We ran r²SCAN+rVV10 on the tetragonal PrOCl(001)/cubic Ge(110) interface, fit 3 and found that its work of interfacial separation is 0.209 J/m^2, its shortest interfacial contact distance is 3.05 Å and its interface dipole barrier is 0.126 eV.